formula & system & theory & remark & initial-state contribution to the Hf 4f binding-energy shift, measured from the mean line inside amorphous HfO2 [eV] \\
\hline
amorphous HfO2 film on amorphous SiO2 & model's only Hf atom bonded to five O in the amorphous HfO2 in a stack & PBEsol on HSE06 geometries & atoms' shifts narrowly missed their lab check; one small model of the interface; the frozen core made Hf's shifts 21% too large in test molecules & -0.03 \\